Relaxed structures from a DFT study of Ti on Ta's site at the 1/2⟨111⟩ 71° mixed dislocation in Ta (Im-3m)

They can include metastable forms and reference structures, such as a clean host or a free molecule. Learned potentials proposed many of the starting structures, and made any amorphous part.

The defect in the dipole's cell (Ta413Ti), relaxed in PBEsol with the first 222 atoms held:
414
Lattice="30.8487 0 -0.4737 1.2608 27.9065 0.4453 0 0 8.5265" pbc="T T T"
Ta 18.21 3.347 -0.18
Ta 26.488 3.178 -0.105
Ta 22.396 5.496 -0.124
Ta 30.56 5.538 -0.113
Ta 26.447 7.771 -0.126
Ta 18.468 7.927 -0.065
Ta 30.692 1.021 -0.037
Ta 14.782 10.532 0.032
Ta 7.152 10.682 0.148
Ta 10.999 13.112 0.087
Ta 7.092 15.407 0.147
Ta 3.541 8.005 0.234
Ta 10.897 8.396 0.165
Ta 4.018 3.467 0.433
Ta 8.194 5.916 0.442
Ta 8.321 1.388 0.553
Ta 16.731 1.161 0.71
Ta 12.544 3.618 0.685
Ta 20.988 3.244 0.791
Ta 25.112 5.465 0.83
Ta 16.938 5.655 0.817
Ta 29.119 7.811 0.797
Ta 29.246 3.231 0.864
Ta 21.11 7.844 0.857
Ta 17.312 10.373 0.935
Ta 13.34 8.198 1.018
Ta 13.573 13.009 0.996
Ta 13.613 17.757 0.997
Ta 9.647 20.142 1.04
Ta 5.534 22.376 1.026
Ta 13.698 22.417 1.038
Ta 9.606 24.735 1.019
Ta 5.402 26.893 0.951
Ta 6.077 8.172 1.098
Ta 9.707 10.812 1.052
Ta 5.829 12.969 1.112
Ta 9.69 15.467 1.05
Ta 5.74 17.719 1.105
Ta 13.751 26.983 1.077
Ta 2.086 10.318 1.183
Ta 2.459 5.63 1.303
Ta 2.677 1.157 1.415
Ta 6.875 3.611 1.431
Ta 11.108 1.388 1.567
Ta 15.388 3.482 1.689
Ta 11.217 5.923 1.664
Ta 23.741 3.183 1.763
Ta 27.831 5.48 1.782
Ta 19.676 5.563 1.765
Ta 23.771 7.785 1.788
Ta 15.867 8.04 1.885
Ta 8.526 8.387 1.937
Ta 8.203 26.988 1.936
Ta 12.26 10.707 1.957
Ta 8.401 13.1 2.016
Ta 12.291 15.434 1.957
Ta 8.356 17.796 2.011
Ta 12.322 20.127 1.968
Ta 8.263 22.433 1.974
Ta 12.353 24.729 1.994
Ta 4.626 10.489 2.079
Ta 16.543 26.885 2.065
Ta 0.925 7.888 2.187
Ta 1.184 3.33 2.306
Ta 5.258 5.752 2.266
Ta 5.515 1.293 2.397
Ta 9.711 3.66 2.478
Ta 13.907 1.295 2.568
Ta 26.488 3.178 2.737
Ta 18.21 3.347 2.662
Ta 22.396 5.496 2.718
Ta 30.56 5.538 2.73
Ta 14.147 5.773 2.69
Ta 26.447 7.771 2.716
Ta 30.692 1.021 2.806
Ta 18.468 7.927 2.778
Ta 14.782 10.532 2.874
Ta 10.998 13.112 2.929
Ta 10.988 17.809 2.925
Ta 10.982 22.448 2.926
Ta 6.848 24.683 2.892
Ta 10.978 27.022 2.926
Ta 10.897 8.396 3.007
Ta 7.152 10.682 2.99
Ta 7.092 15.407 2.989
Ta 6.974 20.103 2.959
Ta 3.541 8.005 3.076
Ta 4.018 3.467 3.275
Ta 8.194 5.916 3.284
Ta 8.321 1.388 3.396
Ta 12.544 3.618 3.527
Ta 16.731 1.161 3.552
Ta 20.988 3.244 3.633
Ta 29.119 7.81 3.639
Ta 29.246 3.231 3.706
Ta 25.112 5.465 3.672
Ta 16.938 5.655 3.659
Ta 21.11 7.844 3.699
Ta 17.312 10.373 3.777
Ta 13.573 13.009 3.838
Ta 13.613 17.757 3.839
Ta 5.402 26.893 3.793
Ta 6.078 8.172 3.94
Ta 13.341 8.199 3.86
Ta 9.707 10.812 3.894
Ta 9.69 15.466 3.893
Ta 5.74 17.719 3.947
Ta 9.647 20.142 3.882
Ta 5.534 22.376 3.869
Ta 13.698 22.417 3.88
Ta 9.606 24.735 3.861
Ta 13.751 26.983 3.919
Ta 2.086 10.318 4.026
Ta 5.829 12.969 3.954
Ta 2.459 5.63 4.145
Ta 2.677 1.157 4.257
Ta 6.875 3.611 4.273
Ta 11.108 1.388 4.409
Ta 15.388 3.482 4.531
Ta 11.216 5.923 4.506
Ta 23.74 3.183 4.605
Ta 27.831 5.48 4.624
Ta 19.676 5.563 4.607
Ta 23.771 7.785 4.63
Ta 15.867 8.04 4.727
Ta 8.527 8.387 4.779
Ta 12.26 10.707 4.799
Ta 12.291 15.434 4.799
Ta 12.322 20.127 4.81
Ta 8.263 22.433 4.816
Ta 12.353 24.729 4.836
Ta 8.203 26.988 4.778
Ta 4.626 10.489 4.921
Ta 8.401 13.1 4.858
Ta 8.356 17.796 4.853
Ta 16.543 26.885 4.907
Ta 0.925 7.888 5.029
Ta 1.184 3.33 5.148
Ta 5.258 5.752 5.108
Ta 5.515 1.293 5.239
Ta 9.711 3.66 5.32
Ta 13.907 1.295 5.41
Ta 18.21 3.347 5.504
Ta 14.147 5.773 5.532
Ta 30.692 1.021 5.648
Ta 26.488 3.178 5.58
Ta 22.396 5.496 5.561
Ta 30.56 5.538 5.572
Ta 26.447 7.771 5.558
Ta 18.468 7.927 5.62
Ta 14.782 10.532 5.716
Ta 6.848 24.683 5.734
Ta 10.897 8.396 5.849
Ta 7.152 10.682 5.833
Ta 10.999 13.113 5.771
Ta 7.092 15.407 5.831
Ta 10.988 17.809 5.767
Ta 6.974 20.103 5.801
Ta 10.982 22.448 5.768
Ta 10.978 27.022 5.768
Ta 3.541 8.005 5.918
Ta 4.018 3.467 6.117
Ta 8.194 5.916 6.127
Ta 8.321 1.388 6.238
Ta 16.731 1.161 6.394
Ta 12.544 3.618 6.369
Ta 20.988 3.244 6.476
Ta 29.246 3.231 6.548
Ta 25.112 5.465 6.514
Ta 16.938 5.655 6.501
Ta 21.11 7.843 6.541
Ta 29.119 7.811 6.482
Ta 17.312 10.373 6.619
Ta 5.402 26.893 6.635
Ta 13.341 8.198 6.702
Ta 9.707 10.812 6.736
Ta 13.573 13.009 6.68
Ta 9.69 15.467 6.735
Ta 13.613 17.757 6.681
Ta 9.647 20.142 6.724
Ta 5.534 22.376 6.711
Ta 13.698 22.417 6.722
Ta 9.606 24.735 6.703
Ta 6.077 8.172 6.782
Ta 5.829 12.969 6.796
Ta 5.74 17.719 6.789
Ta 13.751 26.983 6.761
Ta 2.086 10.318 6.868
Ta 2.459 5.63 6.987
Ta 2.677 1.157 7.099
Ta 6.875 3.611 7.115
Ta 11.108 1.388 7.251
Ta 11.217 5.923 7.347
Ta 23.741 3.183 7.447
Ta 15.388 3.482 7.373
Ta 19.676 5.563 7.45
Ta 27.831 5.48 7.467
Ta 23.771 7.785 7.473
Ta 15.867 8.04 7.57
Ta 8.527 8.387 7.621
Ta 12.26 10.707 7.641
Ta 12.291 15.434 7.642
Ta 8.203 26.988 7.62
Ta 8.401 13.1 7.7
Ta 8.356 17.796 7.695
Ta 12.322 20.127 7.653
Ta 8.263 22.433 7.659
Ta 12.353 24.729 7.678
Ta 16.543 26.885 7.75
Ta 4.626 10.49 7.763
Ta 0.925 7.888 7.871
Ta 1.184 3.33 7.99
Ta 5.258 5.752 7.95
Ta 5.515 1.293 8.081
Ta 9.712 3.66 8.162
Ta 13.907 1.295 8.252
Ta 14.147 5.772 8.374
Ta 10.988 17.809 8.61
Ta 6.974 20.103 8.643
Ta 10.982 22.448 8.611
Ta 6.848 24.683 8.577
Ta 10.978 27.022 8.611
Ta 22.343 0.927 -0.162
Ta 30.353 10.196 -0.192
Ta 30.261 14.95 -0.198
Ta 22.48 10.156 -0.083
Ta 26.403 12.445 -0.137
Ta 22.522 14.904 -0.081
Ta 18.66 12.714 -0.025
Ta 14.876 15.333 0.029
Ta 19.162 22.256 0.1
Ta 3.279 12.802 0.208
Ta 23.56 24.284 0.23
Ta 19.365 26.749 0.205
Ta 27.772 26.523 0.363
Ta 27.916 21.999 0.48
Ti 25.19 19.499 0.737
Ta 25.116 0.89 0.83
Ta 25.105 10.103 0.831
Ta 29.002 12.508 0.767
Ta 25.094 14.796 0.827
Ta 28.925 17.241 0.767
Ta 21.218 12.582 0.886
Ta 17.435 15.201 0.941
Ta 21.322 17.385 0.883
Ta 17.629 19.986 0.982
Ta 1.228 24.448 0.955
Ta 1.693 19.911 1.149
Ta 21.958 22.133 1.068
Ta 17.887 24.564 1.096
Ta 1.96 15.118 1.178
Ta 22.19 26.614 1.189
Ta 26.384 24.245 1.287
Ta 30.578 26.621 1.361
Ta 30.838 22.162 1.489
Ta 19.551 1.026 1.691
Ta 27.737 10.117 1.745
Ta 27.691 14.811 1.74
Ta 31.452 17.433 1.674
Ta 27.89 0.925 1.822
Ta 19.879 10.251 1.843
Ta 23.801 12.478 1.799
Ta 23.84 17.216 1.795
Ta 27.501 19.536 1.82
Ta 16.119 12.863 1.907
Ta 19.975 15.052 1.851
Ta 16.216 17.663 1.915
Ta 20.232 19.872 1.875
Ta 4.06 24.583 1.924
Ta 4.314 20.025 2.04
Ta 16.42 22.349 1.993
Ta 0.729 12.639 2.148
Ta 4.513 15.28 2.082
Ta 24.89 21.967 2.092
Ta 20.711 24.427 2.07
Ta 24.986 26.521 2.191
Ta 29.22 24.302 2.328
Ta 30.261 14.949 2.644
Ta 29.972 19.751 2.637
Ta 22.343 0.928 2.68
Ta 30.353 10.196 2.651
Ta 26.403 12.444 2.706
Ta 26.383 17.095 2.705
Ta 22.757 19.718 2.736
Ta 22.479 10.156 2.759
Ta 18.66 12.714 2.817
Ta 22.519 14.904 2.759
Ta 18.785 17.54 2.824
Ta 2.568 26.757 2.815
Ta 14.875 15.333 2.871
Ta 14.985 20.068 2.901
Ta 2.784 22.281 2.926
Ta 19.158 22.256 2.943
Ta 3.15 17.6 3.045
Ta 15.107 24.668 2.965
Ta 19.365 26.749 3.046
Ta 3.28 12.802 3.05
Ta 23.555 24.286 3.071
Ta 27.772 26.524 3.205
Ta 27.898 21.997 3.32
Ta 29.002 12.508 3.609
Ta 28.932 17.237 3.608
Ta 25.197 19.52 3.572
Ta 25.115 0.89 3.673
Ta 25.105 10.103 3.674
Ta 21.218 12.582 3.728
Ta 25.09 14.795 3.67
Ta 21.317 17.381 3.726
Ta 17.433 15.201 3.783
Ta 17.628 19.985 3.825
Ta 1.228 24.447 3.797
Ta 21.947 22.139 3.913
Ta 17.885 24.564 3.938
Ta 1.96 15.119 4.02
Ta 1.684 19.91 3.988
Ta 22.188 26.616 4.031
Ta 26.382 24.251 4.127
Ta 30.578 26.62 4.203
Ta 30.837 22.162 4.33
Ta 19.551 1.027 4.533
Ta 31.457 17.429 4.517
Ta 27.737 10.117 4.588
Ta 23.801 12.477 4.641
Ta 27.69 14.813 4.583
Ta 23.837 17.205 4.64
Ta 27.891 0.925 4.664
Ta 19.879 10.251 4.685
Ta 16.119 12.862 4.749
Ta 19.974 15.052 4.693
Ta 27.549 19.525 4.674
Ta 20.231 19.872 4.721
Ta 16.215 17.663 4.757
Ta 16.419 22.348 4.836
Ta 4.06 24.583 4.767
Ta 4.513 15.28 4.924
Ta 4.313 20.025 4.881
Ta 24.875 21.991 4.938
Ta 20.708 24.429 4.912
Ta 0.729 12.639 4.99
Ta 24.985 26.522 5.033
Ta 29.219 24.3 5.17
Ta 22.343 0.928 5.522
Ta 30.354 10.195 5.493
Ta 26.403 12.444 5.548
Ta 30.262 14.949 5.486
Ta 26.381 17.095 5.547
Ta 30.001 19.747 5.489
Ta 22.479 10.155 5.601
Ta 22.519 14.903 5.601
Ta 22.759 19.712 5.582
Ta 18.66 12.714 5.659
Ta 14.875 15.333 5.714
Ta 18.785 17.541 5.666
Ta 14.987 20.068 5.744
Ta 2.569 26.757 5.657
Ta 2.785 22.281 5.767
Ta 19.158 22.256 5.785
Ta 15.107 24.667 5.808
Ta 3.28 12.801 5.893
Ta 3.152 17.598 5.886
Ta 23.554 24.291 5.915
Ta 19.364 26.749 5.889
Ta 27.772 26.524 6.047
Ta 27.912 21.994 6.166
Ta 25.192 19.518 6.433
Ta 25.116 0.89 6.515
Ta 25.105 10.103 6.516
Ta 29.001 12.508 6.451
Ta 25.095 14.797 6.513
Ta 28.93 17.237 6.452
Ta 21.218 12.581 6.57
Ta 17.435 15.202 6.626
Ta 21.317 17.381 6.569
Ta 1.229 24.447 6.639
Ta 17.636 19.985 6.668
Ta 1.695 19.909 6.833
Ta 21.954 22.138 6.755
Ta 17.886 24.564 6.78
Ta 1.961 15.118 6.863
Ta 22.189 26.614 6.874
Ta 26.384 24.246 6.969
Ta 30.579 26.621 7.045
Ta 30.84 22.164 7.174
Ta 19.551 1.026 7.375
Ta 27.737 10.117 7.43
Ta 27.692 14.812 7.425
Ta 31.456 17.43 7.358
Ta 27.89 0.925 7.506
Ta 19.879 10.251 7.527
Ta 23.801 12.477 7.483
Ta 19.977 15.053 7.536
Ta 23.836 17.21 7.482
Ta 27.536 19.529 7.523
Ta 16.119 12.863 7.591
Ta 16.217 17.664 7.599
Ta 20.253 19.874 7.569
Ta 4.061 24.584 7.609
Ta 4.316 20.025 7.724
Ta 16.421 22.347 7.677
Ta 0.728 12.639 7.832
Ta 4.514 15.28 7.766
Ta 24.895 21.968 7.792
Ta 20.711 24.427 7.754
Ta 24.987 26.52 7.876
Ta 29.221 24.303 8.011
Ta 29.995 19.749 8.331
Ta 26.376 17.099 8.391
Ta 22.795 19.72 8.429
Ta 18.789 17.543 8.509
Ta 2.569 26.757 8.5
Ta 14.986 20.068 8.584
Ta 2.786 22.283 8.61
Ta 15.108 24.667 8.65
Ta 3.151 17.598 8.729

The defect in the dipole's cell (Ta413Ti), relaxed in PBEsol with the first 219 atoms held:
414
Lattice="30.8487 0 -0.4737 1.2608 27.9065 0.4453 0 0 8.5265" pbc="T T T"
Ta 18.21 3.347 -0.18
Ta 30.353 10.195 -0.191
Ta 26.488 3.178 -0.105
Ta 22.396 5.496 -0.124
Ta 30.56 5.538 -0.113
Ta 26.447 7.771 -0.126
Ta 18.468 7.927 -0.065
Ta 30.692 1.021 -0.037
Ta 14.782 10.532 0.032
Ta 7.152 10.682 0.148
Ta 10.999 13.112 0.087
Ta 7.092 15.407 0.147
Ta 3.541 8.005 0.234
Ta 10.897 8.396 0.165
Ta 3.28 12.8 0.208
Ta 4.018 3.467 0.433
Ta 8.194 5.916 0.442
Ta 8.321 1.388 0.553
Ta 12.544 3.618 0.685
Ta 20.988 3.244 0.791
Ta 25.112 5.465 0.83
Ta 16.938 5.655 0.817
Ta 29.119 7.811 0.797
Ta 29.246 3.231 0.864
Ta 21.11 7.844 0.857
Ta 13.34 8.198 1.018
Ta 9.647 20.142 1.04
Ta 5.534 22.376 1.026
Ta 9.606 24.735 1.019
Ta 5.402 26.893 0.951
Ta 6.077 8.172 1.098
Ta 9.707 10.812 1.052
Ta 5.829 12.969 1.112
Ta 9.69 15.467 1.05
Ta 5.74 17.719 1.105
Ta 13.751 26.983 1.077
Ta 2.086 10.318 1.183
Ta 2.459 5.63 1.303
Ta 2.677 1.157 1.415
Ta 6.875 3.611 1.431
Ta 11.108 1.388 1.567
Ta 15.388 3.482 1.689
Ta 11.217 5.923 1.664
Ta 23.741 3.183 1.763
Ta 27.831 5.48 1.782
Ta 19.676 5.563 1.765
Ta 23.771 7.785 1.788
Ta 15.867 8.04 1.885
Ta 8.526 8.387 1.937
Ta 4.061 24.584 1.924
Ta 8.203 26.988 1.936
Ta 12.26 10.707 1.957
Ta 8.401 13.1 2.016
Ta 8.356 17.796 2.011
Ta 4.319 20.026 2.043
Ta 8.263 22.433 1.974
Ta 12.353 24.729 1.994
Ta 4.626 10.489 2.079
Ta 4.515 15.278 2.082
Ta 0.925 7.888 2.187
Ta 1.184 3.33 2.306
Ta 5.258 5.752 2.266
Ta 5.515 1.293 2.397
Ta 9.711 3.66 2.478
Ta 13.907 1.295 2.568
Ta 26.488 3.178 2.737
Ta 18.21 3.347 2.662
Ta 22.396 5.496 2.718
Ta 30.56 5.538 2.73
Ta 14.147 5.773 2.69
Ta 26.447 7.771 2.716
Ta 30.353 10.195 2.651
Ta 30.692 1.021 2.806
Ta 18.468 7.927 2.778
Ta 2.568 26.757 2.815
Ta 14.782 10.532 2.874
Ta 10.998 13.112 2.929
Ta 10.988 17.809 2.925
Ta 10.982 22.448 2.926
Ta 6.848 24.683 2.892
Ta 10.978 27.022 2.926
Ta 10.897 8.396 3.007
Ta 7.152 10.682 2.99
Ta 7.092 15.407 2.989
Ta 3.157 17.596 3.046
Ta 6.974 20.103 2.959
Ta 3.541 8.005 3.076
Ta 3.28 12.8 3.051
Ta 4.018 3.467 3.275
Ta 8.194 5.916 3.284
Ta 8.321 1.388 3.396
Ta 12.544 3.618 3.527
Ta 20.988 3.244 3.633
Ta 29.119 7.81 3.639
Ta 29.246 3.231 3.706
Ta 25.112 5.465 3.672
Ta 16.938 5.655 3.659
Ta 21.11 7.844 3.699
Ta 5.402 26.893 3.793
Ta 6.078 8.172 3.94
Ta 13.341 8.199 3.86
Ta 9.707 10.812 3.894
Ta 9.69 15.466 3.893
Ta 5.74 17.719 3.947
Ta 9.647 20.142 3.882
Ta 5.534 22.376 3.869
Ta 9.606 24.735 3.861
Ta 13.751 26.983 3.919
Ta 2.086 10.318 4.026
Ta 5.829 12.969 3.954
Ta 2.459 5.63 4.145
Ta 2.677 1.157 4.257
Ta 6.875 3.611 4.273
Ta 11.108 1.388 4.409
Ta 15.388 3.482 4.531
Ta 11.216 5.923 4.506
Ta 23.74 3.183 4.605
Ta 27.831 5.48 4.624
Ta 19.676 5.563 4.607
Ta 23.771 7.785 4.63
Ta 15.867 8.04 4.727
Ta 8.527 8.387 4.779
Ta 12.26 10.707 4.799
Ta 8.263 22.433 4.816
Ta 4.061 24.584 4.767
Ta 12.353 24.729 4.836
Ta 8.203 26.988 4.778
Ta 4.626 10.489 4.921
Ta 8.401 13.1 4.858
Ta 4.515 15.278 4.924
Ta 8.356 17.796 4.853
Ta 4.319 20.026 4.885
Ta 0.925 7.888 5.029
Ta 1.184 3.33 5.148
Ta 5.258 5.752 5.108
Ta 5.515 1.293 5.239
Ta 9.711 3.66 5.32
Ta 13.907 1.295 5.41
Ta 18.21 3.347 5.504
Ta 14.147 5.773 5.532
Ta 30.353 10.195 5.493
Ta 30.692 1.021 5.648
Ta 26.488 3.178 5.58
Ta 22.396 5.496 5.561
Ta 30.56 5.538 5.572
Ta 26.447 7.771 5.558
Ta 18.468 7.927 5.62
Ta 14.782 10.532 5.716
Ta 6.848 24.683 5.734
Ta 2.568 26.757 5.657
Ta 10.897 8.396 5.849
Ta 7.152 10.682 5.833
Ta 10.999 13.113 5.771
Ta 7.092 15.407 5.831
Ta 10.988 17.809 5.767
Ta 6.974 20.103 5.801
Ta 10.982 22.448 5.768
Ta 10.978 27.022 5.768
Ta 3.541 8.005 5.918
Ta 3.28 12.8 5.893
Ta 3.157 17.596 5.889
Ta 4.018 3.467 6.117
Ta 8.194 5.916 6.127
Ta 8.321 1.388 6.238
Ta 12.544 3.618 6.369
Ta 20.988 3.244 6.476
Ta 29.246 3.231 6.548
Ta 25.112 5.465 6.514
Ta 16.938 5.655 6.501
Ta 21.11 7.843 6.541
Ta 29.119 7.811 6.482
Ta 5.402 26.893 6.635
Ta 13.341 8.198 6.702
Ta 9.707 10.812 6.736
Ta 9.69 15.467 6.735
Ta 9.647 20.142 6.724
Ta 5.534 22.376 6.711
Ta 9.606 24.735 6.703
Ta 6.077 8.172 6.782
Ta 5.829 12.969 6.796
Ta 5.74 17.719 6.789
Ta 13.751 26.983 6.761
Ta 2.086 10.318 6.868
Ta 2.459 5.63 6.987
Ta 2.677 1.157 7.099
Ta 6.875 3.611 7.115
Ta 11.108 1.388 7.251
Ta 11.217 5.923 7.347
Ta 23.741 3.183 7.447
Ta 15.388 3.482 7.373
Ta 19.676 5.563 7.45
Ta 27.831 5.48 7.467
Ta 23.771 7.785 7.473
Ta 15.867 8.04 7.57
Ta 8.527 8.387 7.621
Ta 12.26 10.707 7.641
Ta 4.061 24.584 7.609
Ta 8.203 26.988 7.62
Ta 8.401 13.1 7.7
Ta 8.356 17.796 7.695
Ta 4.319 20.026 7.727
Ta 8.263 22.433 7.659
Ta 12.353 24.729 7.678
Ta 4.626 10.49 7.763
Ta 4.515 15.278 7.767
Ta 0.925 7.888 7.871
Ta 1.184 3.33 7.99
Ta 5.258 5.752 7.95
Ta 5.515 1.293 8.081
Ta 9.712 3.66 8.162
Ta 13.907 1.295 8.252
Ta 14.147 5.772 8.374
Ta 2.568 26.757 8.5
Ta 10.988 17.809 8.61
Ta 6.974 20.103 8.643
Ta 10.982 22.448 8.611
Ta 6.848 24.683 8.577
Ta 10.978 27.022 8.611
Ta 3.157 17.596 8.731
Ta 22.343 0.929 -0.16
Ta 30.259 14.954 -0.198
Ta 22.481 10.153 -0.084
Ta 26.405 12.45 -0.137
Ta 22.518 14.891 -0.086
Ta 18.658 12.709 -0.027
Ta 14.872 15.333 0.028
Ta 19.183 22.247 0.103
Ta 23.564 24.289 0.248
Ta 19.373 26.743 0.207
Ta 27.778 26.53 0.366
Ta 27.93 22.01 0.489
Ta 16.733 1.158 0.71
Ta 25.116 0.893 0.832
Ta 25.107 10.104 0.831
Ta 29.002 12.513 0.767
Ta 25.095 14.802 0.826
Ta 28.922 17.248 0.767
Ta 25.095 19.524 0.762
Ta 17.311 10.371 0.935
Ta 21.219 12.575 0.884
Ta 17.427 15.195 0.94
Ta 21.3 17.372 0.874
Ta 13.572 13.01 0.996
Ta 13.613 17.76 0.997
Ta 17.628 19.984 0.975
Ta 13.702 22.419 1.039
Ta 1.234 24.446 0.957
Ta 22.007 22.103 1.08
Ta 17.901 24.557 1.096
Ta 1.959 15.119 1.179
Ta 1.694 19.908 1.151
Ta 22.191 26.61 1.195
Ta 26.398 24.261 1.293
Ta 30.584 26.623 1.362
Ta 30.841 22.159 1.494
Ta 19.551 1.025 1.693
Ta 27.738 10.12 1.745
Ta 27.69 14.822 1.741
Ta 31.454 17.435 1.677
Ta 27.892 0.927 1.822
Ta 19.879 10.248 1.843
Ta 23.803 12.475 1.798
Ta 19.968 15.043 1.847
Ta 23.82 17.195 1.798
Ta 27.496 19.548 1.806
Ta 16.117 12.86 1.907
Ta 16.211 17.664 1.913
Ta 20.224 19.864 1.862
Ta 12.289 15.435 1.957
Ta 12.323 20.128 1.968
Ta 16.427 22.35 1.993
Ta 0.728 12.64 2.149
Ta 24.931 21.998 2.134
Ta 20.726 24.413 2.073
Ta 16.549 26.882 2.067
Ta 24.987 26.527 2.197
Ta 29.231 24.307 2.334
Ta 30.259 14.955 2.644
Ta 29.979 19.751 2.647
Ta 22.342 0.93 2.683
Ta 26.405 12.451 2.705
Ta 26.375 17.112 2.703
Ta 22.735 19.702 2.718
Ta 22.481 10.153 2.758
Ta 18.658 12.71 2.815
Ta 22.515 14.893 2.756
Ta 18.774 17.532 2.818
Ta 14.871 15.333 2.871
Ta 14.986 20.073 2.9
Ta 2.788 22.28 2.927
Ta 19.172 22.251 2.944
Ta 15.112 24.667 2.966
Ta 19.37 26.744 3.047
Ta 23.561 24.295 3.088
Ta 27.777 26.529 3.208
Ta 27.917 22.004 3.331
Ta 16.733 1.159 3.552
Ta 29.002 12.513 3.609
Ta 28.929 17.244 3.608
Ta 25.158 19.514 3.616
Ta 25.116 0.893 3.675
Ta 25.107 10.104 3.673
Ta 21.219 12.574 3.727
Ta 25.095 14.801 3.669
Ta 21.302 17.368 3.72
Ta 17.311 10.371 3.778
Ta 13.571 13.009 3.838
Ta 17.427 15.196 3.782
Ta 13.612 17.76 3.84
Ta 17.624 19.985 3.818
Ta 1.233 24.446 3.799
Ta 21.97 22.129 3.923
Ta 13.701 22.419 3.881
Ta 17.898 24.559 3.939
Ta 1.96 15.119 4.022
Ta 1.691 19.909 3.99
Ta 22.19 26.612 4.036
Ta 26.393 24.257 4.134
Ta 30.583 26.622 4.204
Ta 30.841 22.16 4.335
Ta 19.551 1.024 4.535
Ta 31.458 17.433 4.519
Ta 27.738 10.119 4.587
Ta 23.804 12.475 4.64
Ta 27.69 14.822 4.583
Ta 23.823 17.189 4.637
Ta 27.892 0.926 4.664
Ta 19.879 10.248 4.685
Ta 16.116 12.861 4.749
Ta 19.969 15.042 4.689
Ta 27.539 19.535 4.663
Ta 20.217 19.863 4.708
Ta 12.29 15.435 4.799
Ta 16.21 17.663 4.755
Ta 12.323 20.128 4.811
Ta 16.425 22.351 4.835
Ta 20.72 24.421 4.916
Ta 16.549 26.882 4.909
Ta 0.728 12.64 4.991
Ta 24.909 21.995 4.972
Ta 24.986 26.525 5.039
Ta 29.23 24.305 5.176
Ta 22.342 0.929 5.525
Ta 26.405 12.45 5.546
Ta 30.261 14.953 5.486
Ta 26.374 17.11 5.549
Ta 29.996 19.75 5.494
Ta 22.481 10.152 5.6
Ta 22.518 14.893 5.6
Ta 22.724 19.687 5.553
Ta 18.658 12.709 5.657
Ta 14.872 15.334 5.713
Ta 18.773 17.531 5.661
Ta 14.989 20.072 5.743
Ta 2.788 22.28 5.769
Ta 19.175 22.252 5.789
Ta 15.112 24.667 5.809
Ta 23.56 24.291 5.931
Ta 19.37 26.744 5.891
Ta 27.777 26.529 6.05
Ta 27.92 22.004 6.175
Ta 16.733 1.158 6.394
Ta 25.116 0.893 6.517
Ta 25.107 10.104 6.516
Ta 29.002 12.513 6.452
Ta 25.096 14.799 6.511
Ta 28.927 17.245 6.451
Ta 25.145 19.514 6.459
Ta 17.311 10.372 6.62
Ta 21.219 12.573 6.569
Ta 17.429 15.196 6.624
Ta 21.302 17.369 6.564
Ta 1.234 24.446 6.641
Ta 13.572 13.009 6.681
Ta 13.612 17.76 6.682
Ta 17.634 19.985 6.663
Ta 13.702 22.418 6.723
Ta 1.696 19.908 6.834
Ta 21.985 22.104 6.771
Ta 17.899 24.558 6.781
Ta 1.96 15.118 6.864
Ta 22.189 26.61 6.879
Ta 26.396 24.257 6.975
Ta 30.584 26.623 7.046
Ta 30.841 22.161 7.178
Ta 19.551 1.024 7.377
Ta 27.738 10.119 7.43
Ta 27.69 14.823 7.426
Ta 31.456 17.433 7.362
Ta 27.892 0.926 7.507
Ta 19.879 10.248 7.527
Ta 23.803 12.474 7.482
Ta 19.97 15.043 7.533
Ta 23.821 17.188 7.481
Ta 27.521 19.54 7.508
Ta 16.117 12.861 7.591
Ta 12.29 15.434 7.641
Ta 16.212 17.664 7.598
Ta 20.229 19.864 7.55
Ta 12.323 20.129 7.652
Ta 16.429 22.35 7.678
Ta 0.727 12.64 7.833
Ta 24.932 21.998 7.814
Ta 20.728 24.412 7.76
Ta 16.55 26.881 7.752
Ta 24.987 26.524 7.881
Ta 29.232 24.307 8.018
Ta 29.989 19.751 8.336
Ta 26.368 17.115 8.389
Ti 22.714 19.683 8.38
Ta 18.776 17.532 8.503
Ta 14.986 20.073 8.585
Ta 2.788 22.28 8.611
Ta 15.113 24.667 8.651
